First-principles data

La3 O6 Y1 in #156, neutral missing La atom (site 1 of 3), vs. pure elements, 40 atoms/cell / SevenNet-l3i5 (machine-learned potential) / ΔEf: 11.59 eV
Ag (metallic silver) in #225, neutral N interstitial, vs. pure elements, 27 atoms/cell / DFT (PBEsol) (remark: doubtful) / ΔEf: 3.06 eV
Ge1 O8 Si3 in #65, neutral antisite Ge on the Si sublattice (site 1 of 2), vs. pure elements, 24 atoms/cell / SevenNet-l3i5 (machine-learned potential) / ΔEf: 3.26 eV
C5 Ge1 Si4 Sn2 in #156, neutral missing Sn atom (site 2 of 2), vs. pure elements, 36 atoms/cell / DFT-LDA (remark: doubtful: it includes the strain energy of another functional's geometry) / ΔEf: 4.17 eV
β-moly disilicide, neutral missing Mo atom, 27-atom supercell, Si-rich conditions / MACE-MPA-0 (machine-learned potential) / ΔEf: 1.45 eV
Cd3 Mg1 O8 Zn4 in #8, neutral missing Zn atom (site 1 of 3), vs. pure elements, 32 atoms/cell / PET-OMat-S+D3(BJ) (machine-learned potential) / ΔEf: 5.60 eV
HfZrSi2O8 in I-4m2, neutral Zr-on-Si antisite (site 1 of 2), 36-atom cell, from the pure elements / SevenNet-0 (machine-learned potential) / ΔEf: 1.84 eV
HfSn3S8 in R-3m, neutral Sn vacancy, 24-atom cell, from the pure elements / rev-vdW-DF2 (remark: doubtful: it includes the strain energy of another functional's geometry) / ΔEf: 2.16 eV
Ge2 Se1 Sn1 Te2 in #156, neutral missing Se atom, vs. pure elements, 24 atoms/cell / rVV10 (remark: doubtful: it includes the strain energy of another functional's geometry) / ΔEf: 2.14 eV
corundum-type gallium sesquioxide, neutral Li interstitial, 40-atom supercell, O-rich conditions / DFT (PBE) (remark: doubtful: it includes the strain energy of another functional's geometry) / ΔEf: 1.03 eV
Hf1 Se4 Ta1 in #164, neutral missing Ta atom, vs. pure elements, 24 atoms/cell / r²SCAN+D3(BJ) / ΔEf: 3.23 eV
InGa2AlO6 in R3, neutral Ga-on-In antisite, 40-atom cell, from the pure elements / r2SCAN meta-GGA (remark: doubtful: it includes the strain energy of another functional's geometry) / ΔEf: -0.57 eV
antiferroelectric orthorhombic lead hafnium oxide, neutral missing Pb atom (8-fold site), vs. pure elements, 40 atoms/cell / PET-OMat-S (machine-learned potential) / ΔEf: 3.76 eV
In5BN6 in Cm, neutral In interstitial, 36-atom cell, from the pure elements / PBE+D3(BJ) (remark: doubtful: it includes the strain energy of another functional's geometry) / ΔEf: 3.21 eV
Ga3Al2AsSb4 in Imm2, neutral Sb vacancy (site 1 of 4), 50-atom cell, from the pure elements / DFT-LDA / ΔEf: 3.08 eV
Zr3Ge3N8 in R3, neutral N vacancy (next to 1 Ge and 2 Zr), 28-atom cell, from the pure elements / PET-OMat-S (machine-learned potential) / ΔEf: 2.08 eV
In2 P2 Sr1 in #194, neutral antisite In on the Sr sublattice, vs. pure elements, 30 atoms/cell / PET-OMat-S (machine-learned potential) / ΔEf: 2.79 eV
ZnO in F-43m, neutral O vacancy, 32-atom cell, Zn-rich / PET-OMat-S (machine-learned potential) / ΔEf: 0.82 eV
Mo1 W2 in #164, neutral missing Mo atom, 27-atom supercell, Mo-rich conditions / DFT-LDA (remark: doubtful: it includes the strain energy of another functional's geometry) / ΔEf: 3.48 eV
CdI2-type stannic selenide, neutral antisite Se on the Sn sublattice, 27-atom supercell, Sn-rich conditions / PBE+D3(BJ) / ΔEf: 2.09 eV
Bi1 Ga1 Te2 Zr2 in #115, neutral missing Ga atom, vs. pure elements, 24 atoms/cell / PET-MAD-S 1.6 (machine-learned potential) / ΔEf: 0.09 eV
Ge1 Si1 Sn2 in #115, neutral antisite Sn on the Ge sublattice, biaxially strained by +0.5% in the (001) plane, supercell of 32 atoms, pure-element chemical potentials / PBE+D3 (remark: doubtful: it includes the strain energy of another functional's geometry) / ΔEf: 0.30 eV
Br1 H2 Li1 O1 in #63, neutral missing Li atom (2-fold site), vs. pure elements, 40 atoms/cell / DFT (PBEsol) / ΔEf: 4.74 eV
Hf3ZrMoWN6 in R3, neutral Mo vacancy, 48-atom cell, from the pure elements / PET-OMat-S (machine-learned potential) (remark: doubtful: the cell's symmetry or starting geometry may have kept it from a lower structure) / ΔEf: -0.27 eV
Al2 Ga1 In3 Sb6 in #115, neutral missing Al atom, vs. pure elements, 24 atoms/cell / DFT (PBE) / ΔEf: 2.34 eV
C6 Si5 Sn1 in #156, neutral antisite Si on the Sn sublattice, vs. pure elements, 48 atoms/cell / DFT (PBEsol) / ΔEf: -3.30 eV
Cd6 S5 Te1 in #156, neutral Li interstitial, vs. pure elements, 36 atoms/cell / MACE-MPA-0+D3(BJ) (machine-learned potential) / ΔEf: -0.91 eV
NbVN2 in P-6, neutral Nb-on-V antisite (site 2 of 3), 36-atom cell, from the pure elements / SevenNet-0 (machine-learned potential) / ΔEf: 0.09 eV
Na2MnCoAs2 in P-4m2, neutral Na vacancy, 24-atom cell, from the pure elements / PET-OMat-S (machine-learned potential) / ΔEf: 0.66 eV
InGa3S4 in P3m1, neutral S vacancy (site 2 of 4), 32-atom cell, from the pure elements / PBE+D3(BJ) / ΔEf: 3.23 eV
Al1 Ga1 O3 in #155, neutral missing Ga atom, vs. pure elements, 40 atoms/cell / SevenNet-l3i5 (machine-learned potential) / ΔEf: 8.44 eV
Mo3 S8 Sn1 in #187, neutral missing Mo atom (site 1 of 2), vs. pure elements, 36 atoms/cell / r²SCAN+D3(BJ) / ΔEf: 6.10 eV